[VF2(OH)(H2O)3] in water (octahedral, S = 1) was studied in B3LYP-D4/C-PCM with 12 explicit outer waters, where its mean bond length from V to F equals 1.930 Å, its mean bond length from V to hydroxide equals 1.891 Å, its mean bond length from V to water equals 2.123 Å, its number of hydrogen bonds donated to the outer waters equals 7 and its number of hydrogen bonds accepted from the outer waters equals 8.